DFT results

PBEsol on HSE06 geometries predicts that a N-for-O substitution complexed with a S-for-O substitution (N_{O}–S_{O}) in α-quartz SiO₂ [P3₂21, #154] (charge 0, spin 1/2, about C1 symmetry, nucleus: O with 2 Si at 1.61 to 1.62 Å, 2.62 Å from the atom with the most spin) has an isotropic ¹⁷O hyperfine coupling a of -1.46 MHz, an axial ¹⁷O hyperfine coupling b (A∥ = a + 2b) of -7.87 MHz, a quadrupole coupling eQVzz/h of ¹⁷O of -4.73 MHz and a net spin on the atom (in its Voronoi cell) of 0.045 electrons.
DD-PBE0 on HSE06 geometries gives a Si-for-Al substitution complexed with a Si-for-Al substitution (Si_{Al}–Si_{Al}) in theta-Al₂O₃ (charge +1, spin 1/2, on the Al site with 4 O at a mean 1.77 Å and the Al site with 4 O at a mean 1.77 Å, about Cs symmetry, nucleus: O with 1 Si at 1.67 Å and 2 Al at 1.92 Å, 1.67 Å from the atom with the most spin, mean of 2 alike) (remark: this charge is never the stable one) an isotropic ¹⁷O hyperfine coupling a of -70.1 MHz, an axial ¹⁷O hyperfine coupling b (A∥ = a + 2b) of -7.33 MHz and a net spin on the atom (in its Voronoi cell) of 0.057 electrons.
DD-PBE0 on HSE06 geometries predicts that a Mn-for-Hf substitution (Mn_{Hf}) in tetragonal HfSiO₄ [I4₁/amd, #141] (charge +2, spin 5/2, about Cs symmetry, nucleus: O with 1 Si at 1.66 Å, 1 Mn at 1.85 Å and 1 Hf at 2.21 Å, 1.85 Å from the atom with the most spin) has an isotropic ¹⁷O hyperfine coupling a of 1.13 MHz, an axial ¹⁷O hyperfine coupling b (A∥ = a + 2b) of 3.90 MHz and a net spin on the atom (in its Voronoi cell) of -0.059 electrons.
hybrid DFT (HSE06) gives Cu on Y's site in cubic Y2O3 [Ia-3] (charge +2, spin 1, on the Y site with 6 O at a mean 2.28 Å, about C1 symmetry, nucleus: O with 4 Y at 2.18 to 2.39 Å, 2.76 Å from the atom with the most spin) (remark: a lower, rearranged state exists) an isotropic ¹⁷O hyperfine coupling a of -8.44 MHz, an axial ¹⁷O hyperfine coupling b (A∥ = a + 2b) of -7.18 MHz, a quadrupole coupling eQVzz/h of ¹⁷O of -1.31 MHz, a field-gradient asymmetry η of 0.76, a net spin on the atom (in its Voronoi cell) of 0.094 electrons and a net s spin on the atom (in its PAW sphere) of 0.003 electrons.